DFT results

According to r2SCAN, a Mn-for-Co substitution in L12 Co₃Ta (Pm3̄m) (sublattice concentration 1/24) has a density of states within about 0.4 eV of the Fermi level of 0.677 states/eV per atom, a spin polarisation near the Fermi level of -83.21 %, a net spin moment of the cell of 16.56 μB and a largest spin moment on one atom of 3.030 μB. At the r2SCAN level, Sn₂Ag₂La (P4/nmm) shows a formation energy of -0.46 eV per atom. At the WC level, a Ge-for-Ga substitution (4-fold site) in Ga₄CoCa (Cmcm) (doped with 12.5% germanium) shows a density of states within about 0.4 eV of the Fermi level of 0.449 states/eV per atom. At the HSE06+D3(BJ) level, a La-for-Hf substitution in hafnium trisulfide (P2₁/m) (sublattice concentration 1/8) (remark: doubtful: it includes the strain energy of another functional's geometry) shows a substitution energy of 0.70 eV. At the rev-vdW-DF2 level, PtPdMnO₆ (P312) shows a magnetic moment of 0.33 μB per atom. At the r2SCAN+rVV10 level, a neutral Ni vacancy in Sr3NiAg (P-1) (30-atom cell) shows a density of states within about 0.4 eV of the Fermi level of 0.806 states/eV per atom. According to HSE06, AlTi₃N (R3̄m) has a calculated band gap of 0.00 eV. At the r2SCAN level, a neutral Pd-site vacancy (site 1 of 5) in SnPd₁₄Ti (P4/mmm) (periodic cell with 32 atoms) shows a density of states within about 0.4 eV of the Fermi level of 0.958 states/eV per atom. At the HSE06 level, Ni₂NbZrGe₄ (P4mm) shows a density of states within about 0.4 eV of the Fermi level of 0.253 states/eV per atom, a spin polarisation near the Fermi level of -3.75 % and a largest spin moment on one atom of 0.620 μB. At the r2SCAN level, Sc6SbAs3S2 (P-1) shows a lattice constant a of 3.864 Å, a lattice constant b of 7.752 Å and a lattice constant c of 8.630 Å. At the TM level, InAgAu (P3m1) (remark: doubtful) shows a density of states within about 0.4 eV of the Fermi level of 0.294 states/eV per atom. At the r2SCAN level, the (1 0 0) facet of Gd2S3-type scandium oxide (5.6 Å thick film) shows a surface energy of 0.86 J/m². At the PBEsol level, Cu₂AgPd₃ (P3̄m1) (remark: without LO-TO splitting) shows a highest zone-center phonon of 251 cm⁻¹. According to r2SCAN+D3(BJ)-ATM, Al₅Ru₆P (Immm) has a density of states within about 0.4 eV of the Fermi level of 0.546 states/eV per atom. At the TASK level, Y substituting for In in L12 Pt3In (Pm-3m) (12.5% Y) shows a density of states within about 0.4 eV of the Fermi level of 0.636 states/eV per atom. According to SevenNet-0 (machine-learned potential), the (100) surface of LaMn2GeSi (I4mm) (6.0 Å film) has a surface energy of 1.34 J/m².